We ran MACE-MPA-0 (machine-learned potential) on V₂CrAu (#123) (remark: doubtful: it relaxed to a cell whose proportions differ from the given one's by over 8%) and found that its bulk modulus B0 is 150 GPa.
We ran SevenNet-0 (machine-learned potential) on LiMg₅O₃F₅ (#160) and found that its bulk modulus B0 is 78 GPa.
We ran MACE-MPA-0 (machine-learned potential) on KSb₂ (#227) and found that its bulk modulus B0 is 35 GPa.
When Pb3S2Se (P-3m1) is calculated with DFT (LDA), the bulk modulus B0 is 62 GPa.